First-principles data

formula	symmetry	system	functional	remark	result
Ca2PdCu	P21/m	(001) surface, ending in Ca over Pd	r2SCAN meta-GGA	-	outward relaxation of surface Ca atoms relative to the slab center -0.22 Å
MgZn2Te3	Cc, monoclinic	tellurium-on-zinc antisite, 4a site (0.0, 0.25, 0.5), most favorable growth conditions for the defect	r2SCAN+rVV10 with HSE06 band edges	-	ΔHf (EF = E_VBM + Eg/2) 1.91 eV
HfSiO4	-	Cu migration by the interstitial mechanism, zircon-type, charge +2, unpaired electrons: 1	RPA+ on r2SCAN's orbitals	this method missed its lab check	Em along [0 0 1] 0.31 eV
NiSc7Br12(31-42) surface	R-3, rhombohedral	top layer Sc, then NiSc5Br12	r2SCAN+rVV10	-	local moment on the scandium atoms nearest the surface 0.29 μ_B
Li2SnF6 (lithium hexafluorostannate)	P4_2/mnm, tetragonal	(001) surface, top layer LiF2, then SnF2	r2SCAN meta-GGA	-	scalar surface stress ½ Tr f (positive if tensile) 0.0 N/m
Ca3Ga2As4(110) surface	Pnnm, orthorhombic	top layer As, then Ga, Ca and As, from the bulk band edges	HSE06 hybrid DFT	-	EA 3.94 eV
wurtzite zinc(II) oxide	P6_3mc, hexagonal	silver substitutional on zinc neighboring a nitrogen substitutional on oxygen	HSE06 hybrid DFT	-	net spin magnetic moment ms at defect charge +3 1 μ_B; net spin magnetic moment ms at defect charge +2 2 μ_B; net spin magnetic moment ms at defect charge 0 2 μ_B; net spin magnetic moment ms at defect charge -1 1 μ_B
Mg2CdSe3	Cc	Tm on Cd's site, in the growth that favours it most	r2SCAN+rVV10 with HSE06 band edges	-	formation energy at the VBM for charge state +1 -0.79 eV; formation energy at the VBM for charge state 0 2.05 eV; formation energy at the VBM for charge state -1 5.27 eV